Simulation summary

According to LAK on r²SCAN geometries, an H atom (neighbours Zn at 1.68 Å (which has 4 O), Zn at 1.73 Å (4 O); nearest O at 2.52 and 2.59 Å) at interstitial H (charge -1; as H on metal; nearest metals Zn at 1.7 Å, Zn at 1.7 Å, Ga at 2.6 Å, Ga at 3.0 Å and Zn at 3.4 Å) in amorphous gallium zinc oxide with an atomic Ga:Zn ratio of 1:1 (remark: such values missed their lab check, which had only other elements; a learned potential made the glass; the structure isn't a minimum in HSE06; usually not the lowest form at this charge; the sign means little, as η is near 1) has a NQCC C_Q for ²H of -0.036 MHz and an asymmetry ηQ of the quadrupole coupling tensor of 0.96. At the HSE06 on r²SCAN geometries level, an H atom (of a hydroxyl; nearest O at 0.976 and 1.85 Å; its O has Zn at 1.96 Å (which has 4 O), Zn at 2.00 Å (4 O), Zn at 2.21 Å (5 O)) at interstitial H (charge -1; as a hydroxyl; nearest metals Zn at 2.3 Å, Zn at 2.5 Å, Zn at 2.5 Å, Zn at 2.5 Å and In at 2.8 Å) in amorphous indium zinc oxide with an atomic In:Zn ratio of 1:5 (remark: such values missed their lab check, which had only other elements; a learned potential made the glass; it may ionize in a larger cell; metals trap two of the electrons, and in HSE06 such forms are almost never as stable as charge +1; includes a lasting rearrangement of the glass) shows a NQCC C_Q for ²H of 0.259 MHz and an asymmetry ηQ of the quadrupole coupling tensor of 0.06. According to r2SCAN, an H atom (neighbours In at 1.77 Å (which has 4 O), In at 2.05 Å (5 O), Zn at 2.22 Å (4 O); nearest O at 2.45 and 2.79 Å) at an O vacancy holding one H (charge +1; as H on metal; the missing O was bonded to 2 In and 2 Zn; nearest metals In at 1.8 Å, In at 2.1 Å, Zn at 2.4 Å, Zn at 2.7 Å and Zn at 2.9 Å) in amorphous 5:1:6 indium-gallium-zinc oxide (remark: such values missed their lab check, which had only other elements; a learned potential made the glass; includes a lasting rearrangement of the glass) has a NQCC C_Q for ²H of 0.057 MHz and an asymmetry ηQ of the quadrupole coupling tensor of 0.41. At the LAK on r²SCAN geometries level, an H atom (neighbours Ga at 1.64 Å (which has 4 O), Ga at 1.92 Å (4 O); nearest O at 2.30 and 2.46 Å) at an O vacancy holding one H (charge -1; as H on metal; the missing O was bonded to 1 In and 2 Ga; nearest metals In at 1.8 Å, Ga at 1.8 Å, Ga at 2.4 Å, Ga at 3.2 Å and Ga at 3.3 Å) in amorphous 1:4:1 indium-gallium-zinc oxide (remark: such values missed their lab check, which had only other elements; a learned potential made the glass; metals trap two of the electrons, and in HSE06 such forms are almost never as stable as charge +1) shows a NQCC C_Q for ²H of 0.058 MHz and an asymmetry ηQ of the quadrupole coupling tensor of 0.43. At the r2SCAN level, an H atom (of a hydroxyl; nearest O at 1.005 and 1.62 Å; its O has In at 2.08 Å (which has 6 O), In at 2.13 Å (6 O), Zn at 2.15 Å (5 O)) at interstitial H (charge +1; as a hydroxyl; nearest metals In at 2.5 Å, Ga at 2.5 Å, In at 2.6 Å, In at 2.7 Å and Zn at 2.8 Å) in amorphous 3:1:2 indium-gallium-zinc oxide (remark: such values missed their lab check, which had only other elements; a learned potential made the glass) shows a NQCC C_Q for ²H of 0.180 MHz and an asymmetry ηQ of the quadrupole coupling tensor of 0.03. According to HSE06 on r²SCAN geometries, an H atom (of a hydroxyl; nearest O at 0.973 and 2.10 Å; its O has Ga at 1.90 Å (which has 4 O), Ga at 1.91 Å (4 O)) at an O vacancy holding two H (charge +2; as one H on metal and a hydroxyl; the missing O was bonded to 2 Ga and 1 Zn; nearest metals Ga at 1.8 Å, Ga at 2.1 Å, Zn at 2.5 Å, Ga at 2.9 Å and Ga at 3.1 Å) in amorphous gallium zinc oxide with an atomic Ga:Zn ratio of 5:1 (remark: such values missed their lab check, which had only other elements; a learned potential made the glass) has a NQCC C_Q for ²H of 0.274 MHz and an asymmetry ηQ of the quadrupole coupling tensor of 0.09. At the LAK on r²SCAN geometries level, an H atom (of a hydroxyl; nearest O at 1.027 and 1.48 Å; its O has Ga at 1.86 Å (which has 4 O), In at 2.21 Å (6 O)) at interstitial H (charge -1; as a hydroxyl; nearest metals Ga at 2.3 Å, Zn at 2.6 Å, In at 2.7 Å, Ga at 2.7 Å and Ga at 3.0 Å) in amorphous 3:2:1 indium-gallium-zinc oxide (remark: such values missed their lab check, which had only other elements; a learned potential made the glass; it may ionize in a larger cell; metals trap two of the electrons, and in HSE06 such forms are almost never as stable as charge +1) shows a NQCC C_Q for ²H of 0.134 MHz and an asymmetry ηQ of the quadrupole coupling tensor of 0.11. According to LAK on r²SCAN geometries, an H atom (of a hydroxyl; nearest O at 0.971 and 2.44 Å; its O has Ga at 1.89 Å (which has 4 O), Ga at 2.11 Å (5 O)) at interstitial H (charge +1; as a hydroxyl; nearest metals Ga at 2.4 Å, Ga at 2.5 Å, Ga at 3.2 Å, Ga at 3.2 Å and In at 3.5 Å) in amorphous 2:3:1 indium-gallium-zinc oxide (remark: such values missed their lab check, which had only other elements; a learned potential made the glass; includes a lasting rearrangement of the glass) has a NQCC C_Q for ²H of 0.284 MHz and an asymmetry ηQ of the quadrupole coupling tensor of 0.04. According to HSE06 on r²SCAN geometries, an H atom (of a hydroxyl; nearest O at 0.964 and 2.30 Å; its O has Ga at 1.97 Å (which has 5 O), Ga at 2.09 Å (5 O), Ga at 2.25 Å (5 O)) at interstitial H (charge -1; as a hydroxyl; nearest metals Ga at 2.6 Å, Ga at 2.6 Å, Ga at 2.8 Å, Ga at 2.8 Å and In at 3.0 Å) in amorphous indium gallium oxide with an atomic In:Ga ratio of 1:5 (remark: such values missed their lab check, which had only other elements; a learned potential made the glass; the structure isn't a minimum in HSE06; metals trap two of the electrons, and in HSE06 such forms are almost never as stable as charge +1; includes a lasting rearrangement of the glass) has a NQCC C_Q for ²H of 0.300 MHz and an asymmetry ηQ of the quadrupole coupling tensor of 0.03. At the HSE06 on r²SCAN geometries level, an H atom (neighbours Zn at 1.53 Å (which has 3 O), In at 2.39 Å (6 O); nearest O at 2.49 and 2.52 Å) at an O vacancy with one H 4.2 Å away (charge -1; as H on metal; the missing O was bonded to 2 In and 1 Zn; the metals nearest to the vacant site are In at 1.6 Å, In at 1.8 Å, Zn at 2.2 Å, Zn at 2.6 Å and In at 3.4 Å) in low-density amorphous InGaZnO₄ (5.24 g/cm³) (remark: such values missed their lab check, which had only other elements; a learned potential made the glass; metals trap two of the electrons, and in HSE06 such forms are almost never as stable as charge +1) shows a NQCC C_Q for ²H of 0.077 MHz and an asymmetry ηQ of the quadrupole coupling tensor of 0.12. At the r2SCAN level, an H atom (of a hydroxyl; nearest O at 0.971 and 2.34 Å; its O has Zn at 2.06 Å (which has 4 O), Ga at 2.07 Å (6 O), In at 2.50 Å (4 O)) at interstitial H (charge -1; as a hydroxyl; nearest metals Ga at 2.4 Å, Zn at 2.5 Å, In at 2.6 Å, Zn at 2.8 Å and Zn at 2.8 Å) in amorphous In-Ga-Zn oxide (In:Ga:Zn = 1:3:2) (remark: such values missed their lab check, which had only other elements; a learned potential made the glass; metals trap two of the electrons, and in HSE06 such forms are almost never as stable as charge +1) shows a NQCC C_Q for ²H of 0.287 MHz and an asymmetry ηQ of the quadrupole coupling tensor of 0.03. According to LAK on r²SCAN geometries, an H atom (neighbours Zn at 1.69 Å (which has 3 O), Zn at 2.02 Å (4 O); nearest O at 2.61 and 2.69 Å) at interstitial H (charge -1; as H on metal; nearest metals Zn at 1.7 Å, Zn at 2.0 Å, Zn at 2.4 Å, Zn at 2.5 Å and Zn at 2.9 Å) in amorphous Ga-Zn oxide (Ga:Zn = 1:5) (remark: such values missed their lab check, which had only other elements; a learned potential made the glass; usually not the lowest form at this charge) has a NQCC C_Q for ²H of 0.040 MHz and an asymmetry ηQ of the quadrupole coupling tensor of 0.12.